Calculations on LaIO4 in Pc with r2SCAN+D4 yield a static dielectric constant of 14.6.
With r2SCAN+rVV10, we obtain for BiSbS2I2 in Pmn21 a static dielectric constant of 72.2.
Calculations on Nb2BP2O10(PO4) in P1 with r2SCAN yield a static dielectric constant of 6.7.
Calculations on RbOsReO8 in I-4 with r2SCAN yield a static dielectric constant of 4.4.
Calculations on RbNaBe2F6 in P1 with r2SCAN+rVV10 yield a static dielectric constant of 4.6.
With r2SCAN, we obtain for Ba3Hf2O7 in I4/mmm a static dielectric constant of 30.2.
With r2SCAN, we obtain for olivine-type Mg2SnS4 a static dielectric constant of 10.2.
Calculations on Na11Li(PO4)4 in P-421c with r2SCAN yield a static dielectric constant of 6.4.
Calculations on K2PdS2 in Immm with r2SCAN+rVV10 yield a static dielectric constant of 8.4.
With r2SCAN, we obtain for ReSeS in F-43m a static dielectric constant of 13.6.
Calculations on cadmium(II) chloride in R-3m with r2SCAN+D4 yield a static dielectric constant of 6.4.
Calculations on LiZnI7 in P1 with r2SCAN yield a static dielectric constant of 10.2.